First-principles data

We ran PBE on CuAuO2 (C2/m) and found that its heat of formation is -0.35 eV/atom.
We ran PBE on CeCo4B4 (P4_2/nmc) and found that its mass per unit volume is 7.79 g/cm3, its energy relative to competing phases is 10 meV per atom, its E_coh per atom is 5.96 eV/atom and its density of states at the Fermi level is 0.78 per eV per atom.
When ThNbSe2Br6 (C2/m) is calculated with r²SCAN+rVV10, the total magnetic moment per atom is 0.00 μ_B/atom.
When K2LiCrF6 (P4/mmm) is calculated with r²SCAN+U, the largest atom-resolved magnetic moment is 2.37 μ_B, the saturation magnetization is 0.00 T and the energy of the lowest non-ferromagnetic order relative to the ferromagnetic state is -12 meV per magnetic atom.
When Sr2BC2N2(CN) (Cmc21) is calculated with r2SCAN, the mass per unit volume is 2.92 g/cm3, the energy relative to competing phases is 477 meV per atom and the E_coh per atom is 5.61 eV/atom.
We ran r²SCANh on ZrAuGa (F-43m) and found that its average volume per atom is 20.4 A^3/atom.
We ran PBEsol on Y2MnFe2Si5 (P4/mnc) and found that its average volume per atom is 14.4 A^3/atom.
We ran r2SCAN on filled skutterudite LaFe4P12 and found that its mass per unit volume is 5.13 g/cm3, its energy relative to competing phases is -2 meV per atom, its E_coh per atom is 4.28 eV/atom and its density of states at the Fermi level is 0.41 per eV per atom. In the lab, LaFe4P12 (Im-3) shows a density of 5.08 g/cm³ (X-ray density, X-ray diffraction).